DFT results

Calculations on neutral V_Si (site 3 of 5) in ordered Ge0.125Si0.875 (Amm2, #38) (32-atom supercell, Si-rich conditions) with LDA (remark: doubtful: it includes the strain energy of another functional's geometry) yield a formation energy E_f of 3.28 eV.
Calculations on neutral V_Zn (site 1 of 3) in ordered Mg0.25Zn0.75S (P3m1, #156) (relative to the pure elements, supercell of 32 atoms) with MACE-MPA-0 (machine-learned potential) yield a formation energy E_f of 3.78 eV.
With LDA, we obtain for a neutral S vacancy in ZrSiS (P4/nmm) (24-atom cell, from the pure elements) a formation energy E_f of 3.85 eV.
With PBEsol, we obtain for neutral V_Pt in diplatinum silicide (Fmmm, #69) (+1.2% biaxial (110) strain, 24-atom supercell, Pt-rich conditions) a formation energy E_f of 2.07 eV.
With PBE, we obtain for neutral V_Ta in ordered Ta0.5Nb0.5Ru3 (C2/m, #12) (relative to the pure elements, supercell of 32 atoms) (remark: doubtful: it includes the strain energy of another functional's geometry) a formation energy E_f of 3.60 eV.
With vdW-DF-cx, we obtain for a neutral Se vacancy in SnGeS2Se2 (C2/m) (36-atom cell, from the pure elements) (remark: doubtful: it includes the strain energy of another functional's geometry) a formation energy E_f of 1.23 eV.
Calculations on neutral Fe_As in FeAsCl (Pmn21, #31) (relative to the pure elements, supercell of 24 atoms) with PBEsol yield a formation energy E_f of 2.41 eV.
Calculations on a neutral Se vacancy (site 3 of 7) in W4SSe7 (P3m1) (36-atom cell, from the pure elements) with r2SCAN (remark: doubtful: it includes the strain energy of another functional's geometry) yield a formation energy E_f of 2.84 eV.
With PBE, we obtain for neutral P_Ga in ordered Ga0.5Al0.5P (P3m1, #156) (relative to the pure elements, supercell of 36 atoms) (remark: doubtful: it includes the strain energy of another functional's geometry) a formation energy E_f of 2.48 eV.
With PBE, we obtain for neutral V_O (site 2 of 8) in Hf2ZrTiO8 (Pm, #6) (relative to the pure elements, supercell of 24 atoms) (remark: doubtful) a formation energy E_f of 6.48 eV.
With PET-OMAD-S (machine-learned potential), we obtain for neutral Ga_Al (4-fold site) in GaAlNAs (P3m1, #156) (relative to the pure elements, supercell of 32 atoms) a formation energy E_f of 0.25 eV.
With LDA, we obtain for neutral V_O (site 1 of 2) in tin dioxide (Cmmm, #65) (-2.4% biaxial (110) strain, 24-atom supercell, O-rich conditions) (remark: doubtful: it includes the strain energy of another functional's geometry) a formation energy E_f of 4.55 eV.
Calculations on a neutral Ge interstitial in Si5C3Ge2 (Cm) (30-atom cell, from the pure elements) with AM05 (remark: doubtful: it includes the strain energy of another functional's geometry) yield a formation energy E_f of 3.88 eV.
With PBEsol, we obtain for a neutral Nb vacancy (3-fold site) in Nb4C3 (R-3m) (28-atom cell, Nb-rich) a formation energy E_f of 4.29 eV.
Calculations on neutral V_Ge (site 2 of 2) in ordered Ge0.75Si0.25O2 (C2/m, #12) (relative to the pure elements, supercell of 36 atoms) with PBEsol yield a formation energy E_f of 11.38 eV.
With r2SCAN, we obtain for neutral V_C in ordered Hf0.5Zr0.5C (R-3m, #166) (relative to the pure elements, supercell of 28 atoms) a formation energy E_f of 1.53 eV.
Calculations on neutral In_P (site 3 of 3) in In3P2Sb (P2, #3) (relative to the pure elements, supercell of 24 atoms) with PBE yield a formation energy E_f of 1.46 eV.
Calculations on neutral V_S (site 1 of 3) in Cd2Zn2S3Se (Pm, #6) (relative to the pure elements, supercell of 32 atoms) with PBEsol yield a formation energy E_f of 2.09 eV.
With PBEsol, we obtain for neutral V_Sn in a sheet of tin monoxide (36-atom supercell, O-rich conditions) (remark: doubtful) a formation energy E_f of 0.60 eV.
Calculations on neutral Sn_P in SnGePAs (Cm, #8) (relative to the pure elements, supercell of 36 atoms) with PBEsol yield a formation energy E_f of 0.37 eV.
Calculations on a neutral Sb-on-S antisite in NiSbS (P213) (24-atom cell, from the pure elements) with MACE-MPA-0 (machine-learned potential) yield a formation energy E_f of 1.01 eV.
Calculations on a neutral W vacancy (site 2 of 3) in TaW3S7Se (P3m1) (36-atom cell, from the pure elements) with PBE+D3(BJ) yield a formation energy E_f of 5.91 eV.
With PET-OMat-S (machine-learned potential), we obtain for neutral As_P (site 6 of 6) in Al5InGa2P6As2 (P1, #1) (relative to the pure elements, supercell of 32 atoms) a formation energy E_f of 0.22 eV.
Calculations on neutral V_Sb (site 1 of 3) in BiSb7 (R3m, #160) (32-atom supercell, Sb-rich conditions) with PBE (remark: doubtful) yield a formation energy E_f of 1.55 eV.
Calculations on neutral Se_S in Zn4Se2TeS (I-42m, #121) (relative to the pure elements, supercell of 32 atoms) with LDA (remark: doubtful: it includes the strain energy of another functional's geometry) yield a formation energy E_f of 0.38 eV.
With r2SCAN, we obtain for neutral V_C in Ti2HfCN2 (P3m1, #156) (relative to the pure elements, supercell of 24 atoms) a formation energy E_f of 1.83 eV.
With PET-MAD-S 1.6 (machine-learned potential), we obtain for a neutral Pt vacancy in Sn2PtS4Se2 (P-3m1) (36-atom cell, from the pure elements) (remark: doubtful: it includes the strain energy of another functional's geometry) a formation energy E_f of 4.13 eV.
With MACE-MPA-0 (machine-learned potential), we obtain for a neutral Sb-on-Al antisite in Ga2AlP2Sb (P3m1) (24-atom cell, from the pure elements) a formation energy E_f of 2.07 eV.
With WC, we obtain for neutral In_i in In2BAs3 (P3m1, #156) ((0001) biaxial strain ε = +3% (indexed on the ordered crystal's axes), 24 atoms per cell, elemental reference states) (remark: doubtful: it includes the strain energy of another functional's geometry) a formation energy E_f of 0.92 eV.
With PBEsol, we obtain for neutral Ta_Nb in TaNbO5 (Pmc21, #26) (relative to the pure elements, supercell of 28 atoms) (remark: doubtful) a formation energy E_f of -0.49 eV.
Calculations on a neutral N vacancy in willemite-II Si3N4 (I-43d) (28-atom cell, N-rich) with SevenNet-0+D3(BJ) (machine-learned potential) yield a formation energy E_f of 5.43 eV.
With SevenNet-0 (machine-learned potential), we obtain for neutral Hf_i in ordered Hf0.5Zr0.5O2 (I41/a, #88) (relative to the pure elements, supercell of 24 atoms) a formation energy E_f of 4.21 eV.